Calculated properties

| Formula | Space group | Functional | Optical dielectric constant (real part, 633 nm) | Imaginary part of the dielectric function at 633 nm |
|---|---|---|---|---|
| CaLaPd2Cu2 | P-3m1 | r2SCAN | 2.7 | 14 |
| Cu2Au | Pnma | r2SCAN | -10 | 9.6 |
| Sc2IrAuGa4 | Amm2 | r2SCAN | 1.7 | 23 |
| Ca3Pd2Au2Ge4 | Immm | r2SCAN | -4.5 | 9.4 |
| Sc2RuC2 | P4/mbm | r2SCAN | 11 | 13 |
| Mg5Rh2ZnIn2 | P4/mbm | r2SCAN | -12 | 19 |
| Sc4AuInC2 | P-6m2 | r2SCAN | 7.6 | 15 |
| ScRuPdAl | P4mm | r2SCAN | -2.9 | 17 |
| ZrTaGa | Ima2 | r2SCAN | 2.9 | 20 |
| Ni7SbP2 | I4/mmm | r2SCAN | -2.8 | 17 |
| AuGeS | Amm2 | r2SCAN | 5.5 | 3.5 |
| AuGeSi | Amm2 | r2SCAN | 11 | 12 |
| LaCu2GeP | P4/nmm | r2SCAN | 8.2 | 17 |
| TaIr2Ge2 | Pnnm | r2SCAN | 19 | 17 |
| MnBe12 | I4/mmm | r2SCAN | 4.4 | 17 |
| TaPd2Se3 | P21/m | r²SCAN+rVV10 | 9.2 | 11 |
| La2NiRu | P21/m | r2SCAN | -3.4 | 29 |
| YScSeS | R3m | r2SCAN | -7.4 | 12 |
| Sc3Rh2Si4 | C2/m | r2SCAN | 3.0 | 19 |
| LaPt3Al2 | P6/mmm | r2SCAN | -3.4 | 11 |
| Ba4Pt2Bi5 | P2/m | r²SCAN+rVV10 | 1.1 | 12 |
| Zr2Nb3W | R-3m | r2SCAN | 3.3 | 34 |
| Sc4SbTeSe2 | P2/m | r2SCAN | 1.6 | 7.5 |
| Sr2Ag4In3 | Cmce | r2SCAN | -15 | 13 |